Calculated properties

## Al
PBE results
volumetric mass density: 2.721 g/cc
average nearest-neighbor distance ⟨dNN⟩: 2.856 Å
a-axis length: 4.038 Å
avg. NN distance at the Al site (12 neighbors): 2.856 Å
measured: density 2.7 g/cm³ (fcc), a = 4.05 Å (pure aluminum)

## orthorhombic Cd3SeTe2 in Imm2, #44, under biaxial strain of -0.75% in the (010) plane
r2SCAN results
longest Se bond length in the first coordination shell: 2.684 Å
lattice strain Δd/d0 of the (010) planes: 0.720 %

## orthorhombic Ce2Al2GeSi in Imm2, #44
MACE-MPA-0 (machine-learned potential) results
mean atomic volume: 22 Å3/atom

## rhombohedral ordered Cd0.8Hg0.2Te in R3m, #160, under biaxial strain of +0.8% in the (0001) plane
Stillinger-Weber (force field) results
strain energy: 1.060 meV atom⁻¹
⟨σ∥⟩ (tension positive): 0.620 GPa

## MgFeO3 in R-3
LDA results
electronic density of states near the Fermi level (within about 0.2 eV): 0.552 states/eV per atom
near-EF spin polarization: -99.99 %
maximum local spin moment: 1.657 μ_B

## trigonal ordered Hg0.5Zn0.5S in P3m1, #156
Stillinger-Weber (force field) results
shear modulus (VRH average): 28.09 GPa
polycrystalline Young's modulus (Hill): 76.07 GPa
c11: 130.3 GPa
c12: 67.37 GPa
c13: 63.92 GPa
c33: 130.1 GPa

## BaGa2Al2 in Imm2
MACE-MPA-0 (machine-learned potential) results
shear modulus (VRH average): 28.42 GPa
polycrystalline Young's modulus (Hill): 71.70 GPa

## monoclinic WMo3S3Te5 in Cm, #8, +3.6% [010]/[001] shear strain
r2SCAN+rVV10 results
hole eff. mass (directional harmonic avg.): 1.894 m_0
strain energy: 5.730 meV atom⁻¹
tangential stress: 2.225 GPa

## trigonal ruthenium cobalt nickel germanide RuCoNiGe6 in P3m1, #156
PBEsol results
a-axis length: 4.020 Å
lattice constant c: 9.940 Å
volumetric mass density: 7.812 g/cc
average nearest-neighbor distance ⟨dNN⟩: 2.433 Å
minimum first-shell coordination distance d_min of Ru: 2.481 Å
longest Ru bond length in the first coordination shell: 2.590 Å

## hexagonal HfSTe in P63mc, #186
PBE results
remark: doubtful: it includes the strain energy of another functional's geometry
ΔHf: -1.1 eV/atom

## trigonal Ga6PAs5 in P3m1, #156
PET-OMAD-S+D3(BJ) (machine-learned potential) results
c44: 32.47 GPa
VRH Poisson's ratio: 0.269
HV (empirical estimate): 5.927 GPa
vL (polycrystal): 4.848 km s⁻¹
vt (polycrystal): 2.724 km s⁻¹
Debye characteristic temperature from elastic data: 324.3 K

## hexagonal hafnium vanadium boride HfVB2 in P63/mmc, #194
PBE results
ΔHf: -0.6 eV/atom

## orthorhombic titanium palladium silicide TiPdSi2 in Pmc21, #26, under biaxial strain of -1% in the (100) plane
PET-OMat-S (machine-learned potential) results
mean atomic volume: 15 Å3/atom

## CdZn3S2Te2 in Cmm2, +1% uniaxial strain along [001]
r2SCAN results
hole eff. mass (directional harmonic avg.): 0.288 m_0
strain energy: 0.254 meV atom⁻¹
σ (uniaxial, tension positive): 0.394 GPa

## monoclinic HfSnSi2O8 in P2, #3, under biaxial strain of +2% in the (010) plane
PBE results
computed Eg: 3.1 eV

## hexagonal mercury sulfide HgS in P63mc, #186
HSE06 results
computed Eg: 0.4 eV
measured: HgS (P3121): band gap 2.0 eV (red form)